We ran r²SCAN on V_O + F near the interface of amorphous Al2O3 on beta-Ga2O3(-201) (5.0 Å into the amorphous Al2O3 from interface 1) (remark: one site in one model; a lower structure may be missing; not checked against measurements) and found that its binding energy (positive if bound) relative to interstitial F 5.2 Å into the amorphous Al2O3 (Fermi level at the VBM of β-Ga2O3) is 2.50 eV, its binding energy (positive if bound) relative to interstitial F 5.2 Å into the amorphous Al2O3 (Fermi level at mid-gap of β-Ga2O3) is 2.50 eV and its binding energy (positive if bound) relative to interstitial F 5.2 Å into the amorphous Al2O3 (Fermi level at the CBM of β-Ga2O3) is 2.50 eV.